DFT results

Within DFT (r2SCAN), a-Nd0.7Hf0.3O1.65 on gallium nitride (remark: a learned potential made the glass) is found to have an insulator density of 7.340 g/cm³ and an insulator's optical permittivity of 4.092.